Within SevenNet-0 (machine-learned potential), periclase (MgO) (+1.6% biaxial strain in the (001) plane) is found to have an energy difference ΔE with respect to the unstrained lattice of 3.551 meV per atom and a mean in-plane stress (negative in compression) of 3.609 GPa.
Within DFT-PBE, BaCa2PAs (space group P4mm) (+1.6% biaxial strain in the (100) plane) is found to have an energy difference ΔE with respect to the unstrained lattice of 3.244 meV per atom and a mean in-plane stress (negative in compression) of 0.903 GPa.
GeSi3O8 (space group Immm) (+6.75% shear strain between [010] and [100]) was studied in DFT (r2SCAN), where its energy difference ΔE with respect to the unstrained lattice equals 28.44 meV per atom and its shear component of the stress tensor equals 16.54 GPa.
Si2GeSn (space group P3m1) (+2.4% biaxial strain in the (10-10) plane, other dimensions held) was studied in GFN1-xTB (tight binding), where its energy difference ΔE with respect to the unstrained lattice equals 13.31 meV per atom and its mean in-plane stress (negative in compression) equals 3.293 GPa.
Within DFT (r2SCAN), ordered Mg0.25Zn0.75O (space group I-42m) (+1.5% biaxial strain in the (100) plane) is found to have an energy difference ΔE with respect to the unstrained lattice of 1.616 meV per atom and a mean in-plane stress (negative in compression) of 1.429 GPa.
YInAl2O6 (space group R32) (-2% biaxial strain in the (0001) plane) was studied in DFT-PBE, where its energy difference ΔE with respect to the unstrained lattice equals 12.88 meV per atom and its mean in-plane stress (negative in compression) equals -10.06 GPa.
Within PET-OMat-S (machine-learned potential), ordered Cd0.75Zn0.25S (space group P-43m) (+1% biaxial strain in the (001) plane, other dimensions held) is found to have an energy difference ΔE with respect to the unstrained lattice of 1.822 meV per atom and a mean in-plane stress (negative in compression) of 1.163 GPa.
NiIn2S4 (space group Fd-3m) (-0.75% uniaxial strain along [111]) was studied in SevenNet-0 (machine-learned potential), where its energy difference ΔE with respect to the unstrained lattice equals 0.302 meV per atom and its uniaxial tensile stress (negative in compression) equals -0.614 GPa.
Within DFT-PBE, ordered ZnSn0.5Ge0.5N2 (space group Pc) (+0.75% uniaxial strain along [001]) is found to have an energy difference ΔE with respect to the unstrained lattice of 0.437 meV per atom and a uniaxial tensile stress (negative in compression) of 1.542 GPa.
Within PET-OMat-S (machine-learned potential), Sn2HfGeN4 (space group Cm) (+1.2% shear strain between [100] and [010]) is found to have an energy difference ΔE with respect to the unstrained lattice of 0.279 meV per atom and a shear component of the stress tensor of 0.478 GPa.
TaSbO5 (space group P2/m) (+1.2% biaxial strain in the (001) plane) was studied in PET-MAD-S 1.6 (machine-learned potential), where its energy difference ΔE with respect to the unstrained lattice equals 5.210 meV per atom and its mean in-plane stress (negative in compression) equals 5.686 GPa.
Within rigid-ion Morse (force field), MnZnTi2O6 (space group R3) (+1.5% shear strain between [1-100] and [11-20]) is found to have an energy difference ΔE with respect to the unstrained lattice of 0.715 meV per atom and a shear component of the stress tensor of 1.419 GPa.